Simulation summary

At the ωB97M-V/SMD//B3LYP-D4 level, the second intermediate in the aqueous cleavage of the Sn-O bond of SnF3-OSi(OH)3 (a cluster model of a silicate of Sn) by HF with H3O⁺ (3 further explicit waters, etchant at 1 mol/L, its parts already together, a path on which the metal first binds the new group; at this point: with the bond whole and a new group other than water on the metal) shows a Wiberg bond index of the Sn–O bond to the leaving group of 0.35, an IAO partial charge of the central Sn of 2.15 e and a partial charge on the leaving oxygen from intrinsic atomic orbital analysis of -0.86 e. At the ωB97M-V/SMD//B3LYP-D4 level, the second transition state in the aqueous cleavage of the Sn-O bond of Sn(OH)3-OZn(OH)(H2O)2 (a cluster model of an oxide of In, Ga, Zn or Sn, such as IGZO or ITO) by HF (3 further explicit waters, etchant at 1 mol/L, a path on which the metal first binds the new group; at this point: Sn-O breaks) shows a Wiberg bond index of the Sn–O bond to the leaving group of 0.08, an IAO partial charge of the central Sn of 1.98 e and a partial charge on the leaving oxygen from intrinsic atomic orbital analysis of -1.10 e. According to ωB97M-V/SMD//B3LYP-D4, the SnO2 model cluster Sn(OH)3-OSn(OH)3 at the second transition state of its tin–oxygen bond scission by HF in aqueous medium (6 further explicit waters, etchant at 1 mol/L, a path on which the metal first binds the new group; at this point: 2 H transfers) has a Wiberg bond index of the Sn–O bond to the leaving group of 0.33, an IAO partial charge of the central Sn of 1.99 e and a partial charge on the leaving oxygen from intrinsic atomic orbital analysis of -0.75 e. At the ωB97M-V/SMD//B3LYP-D4 level, the transition state for hydrolytic cleavage of the Sn-O bond of the Sn(OH)2F-OSn(OH)3 cluster of SnO2 under acid attack by H3O⁺ in water (3 further explicit waters, etchant at 1 mol/L, hydrolysis; at this point: Sn-O breaks) shows a Wiberg bond index of the Sn–O bond to the leaving group of 0.07.